Calculated properties

r²SCAN predicts that H<sub>i</sub>-V<sub>O</sub> in cuprite (Cu<sub>2</sub>O) (charge -1, atom: Cu with 1 H at 1.71 Å, 1 O at 2.00 Å and 3 Cu at 2.38 to 2.49 Å, 1.4 Å from the defect) has a Bader charge of Cu (ground state) of 0.29 e and a change in the Bader charge of Cu (from the perfect crystal) of -0.26 e.
transition-state theory with Eckart tunneling on PW6B95-D3(BJ)//ωB97X-D3(BJ) gives the abstraction TiCl<sub>4</sub>(g) + CH<sub>3</sub>(g) → TiCl<sub>3</sub>(g) + CH<sub>3</sub>Cl(g) (remark: not checked against measurements) a log10 of the rate constant in cm³ molecule⁻¹ s⁻¹ (100 °C, high-pressure limit) of -15.5, a log10 of the rate constant in cm³ molecule⁻¹ s⁻¹ (200 °C, high-pressure limit) of -14.6, a log10 of the rate constant in cm³ molecule⁻¹ s⁻¹ (300 °C, high-pressure limit) of -14.0 and a log10 of the rate constant in cm³ molecule⁻¹ s⁻¹ (400 °C, high-pressure limit) of -13.6.